## tetragonal BeLi2O2 (I-42d, No. 122)
r2SCAN results
compression modulus: 109 GPa

## hexagonal TaHfB4 (P6/mmm, No. 191)
r2SCAN results
compression modulus: 286 GPa

## monoclinic Ta3CdHgTl3O14 (C2/c, No. 15)
PBEsol results
compression modulus: 150 GPa

## cubic FeMnVSi (F-43m, No. 216)
r2SCAN results
compression modulus: 279 GPa

## rhombohedral Al2Mg13O16 (R-3m, No. 166)
r2SCAN results
compression modulus: 164 GPa

## hexagonal Mo3As4 (P6_3/m, No. 176)
r²SCAN+rVV10 results
compression modulus: 103 GPa

## LaY2Hf6N9 (P-31m)
r2SCAN results
compression modulus: 228 GPa

## orthorhombic VAgRb2Te4 (Fddd, No. 70)
r²SCAN+rVV10 results
compression modulus: 18 GPa

## rhombohedral Ni8WSb (R-3m, No. 166)
r2SCAN results
compression modulus: 214 GPa

## monoclinic ordered NiGe0.4Si0.6 (P2_1/c, No. 14)
r2SCAN results
compression modulus: 168 GPa

## orthorhombic Pd3NiSi4 (Pmc2_1, No. 26)
r2SCAN results
compression modulus: 168 GPa

## orthorhombic Sc2AuAgO4 (Pmmn, No. 59)
r2SCAN results
compression modulus: 142 GPa

## NaSrBi6 (Fm-3m)
r²SCAN+rVV10 results
compression modulus: 47 GPa

## monoclinic Au2SiSe3 (Cc, No. 9)
PBEsol results
compression modulus: 28 GPa

## tetragonal VPbO4 (I4_1/a, No. 88)
r²SCAN+U results
compression modulus: 108 GPa

## AgCuHgSnS4 (I-4)
r2SCAN results
compression modulus: 64 GPa